Computed values

Calculations on In3Al2As2Sb3 [Imm2] with GGA-PBE yield a lowest optical phonon frequency at Γ (imaginary shown as negative) of 34.21 cm^-1.